Simulation summary

HSE06 predicts that orthorhombic HgLi2S2Se2Si (Aem2) has a V/N of 22.6 Å³/atom.

MACE-MPA-0 (machine-learned potential) gives monoclinic AuSe2Sr (C2/m) a frequency of the lowest Γ-point optical mode (negative values denote imaginary frequencies) of 20.01 cm^-1.